| crystal | symmetry | functional | remark | net magnetic moment [μB/atom] |
|---|---|---|---|---|
| SrNb2V2O11 | #8 | DFT-r2SCAN | - | 0.00 |
| CsBe2GeAs3 | #40 | DFT-r2SCAN | - | 0.00 |
| Cs2Ge2O3 | #166 | r2SCAN+rVV10 | - | 0.00 |
| KAgCl2 | #164 | r2SCAN+rVV10 | - | 0.00 |
| W2MnB2 | #65 | DFT-r2SCAN | - | 0.00 |
| LiMnFeGe | F-43m | DFT-PBE | - | 0.00 |
| CsMn2O3 | #20 | r2SCAN+U | the magnetic order is undecided | 0.00 |
| MgNiP | #109 | DFT-r2SCAN | - | 0.00 |
| AlSeBr | #29 | HSE06+D3 | - | 0.00 |
| KInI2 | #123 | DFT-r2SCAN | - | 0.00 |
| MgTiCo4B4 | P4/mmm | DFT-r2SCAN | - | 0.00 |
| Cs5HoTe4 | I41/amd | DFT-PBE | 4f moments left out | 0.00 |
| La2InSi2 | Pbam | DFT-r2SCAN | - | 0.00 |
| LaSn2IBr6 | #4 | r2SCAN+rVV10 | - | 0.00 |
| Hf7Ni6Sn7 | #38 | DFT-PBE | - | 0.00 |
| CdMn2Te4 | Fd-3m | DFT-r2SCAN | - | 1.14 |
| Sc3NiPt2Sn3 | P-62m | DFT-r2SCAN | - | 0.00 |
| NaCr4VS8 | Cm | DFT-r2SCAN | - | 0.00 |
| K4CdZnS4 | #23 | r2SCAN+rVV10 | - | 0.00 |
| Na2CdSn | #194 | DFT-r2SCAN | - | 0.00 |
| K4Au7Ge2 | #166 | DFT-r2SCAN | - | 0.00 |
| Lu2MgCu2Zn | Cmcm | DFT-r2SCAN | - | 0.00 |
| Co2Ge2Si | #164 | DFT-r2SCAN | - | 0.00 |
| LiCoCrO3 | C2/m | r2SCAN+U | - | 1.00 |
| LiScSi | #216 | r2SCAN+rVV10 | - | 0.00 |
| GaMo4S8 | #216 | DFT-PBEsol | - | 0.08 |
| RhHgPb | #127 | r2SCAN+rVV10 | - | 0.00 |
| Ca8GeC | Fm-3m | DFT-PBE | - | 0.26 |
| LuBr2F | #194 | r2SCAN+rVV10 | - | 0.00 |
| LiNdSe2 | #156 | r2SCAN+rVV10 | 4f moments left out | 0.00 |
| Li2MnF6 | #98 | DFT-r2SCAN | the magnetic order is undecided | 0.33 |
| H2OI3Cl | #4 | PBE+D3 | - | 0.00 |